Computed values

| compound | symmetry | method | formation energy per atom [eV atom⁻¹] |
|---|---|---|---|
| SeBrCl3 | Cc | r²SCAN+rVV10 | -0.41 |
| Li4TcO4 | P-1 | r²SCAN | -1.98 |
| CsPaSe2Cl | P21/m | r²SCAN+rVV10 | -1.87 |
| SrHgAl2Br8 | R-3 | r²SCAN+rVV10 | -1.39 |
| Cs2TlUBr6 | Pmmn | r²SCAN+U | -1.75 |
| Ac2GeI2 | P-3m1 | r²SCAN+rVV10 | -1.46 |
| MnFeSi2O6 | C2/c | r²SCAN+U | -2.59 |
| V6PtSb | Pm-3 | r²SCAN | -0.32 |
| YMg4Au5 | P4/mmm | r²SCAN | -0.67 |
| WCr2Ni9 | P4/mmm | r²SCAN | 0.01 |
| Ta2Nb3Mo2 | R-3m | r²SCAN | -0.10 |
| KTl2AsBr6 | R-3 | r²SCAN+rVV10 | -0.93 |